Computed values

At the r²SCAN level, Cd migration by the vacancy mechanism in RhAl (Pm-3m) (on Al's site, paired with a vacancy of Al) (remark: not checked against measurements) shows a solute–vacancy binding enthalpy at 0 K (positive when the pair is bound) of -0.04 eV.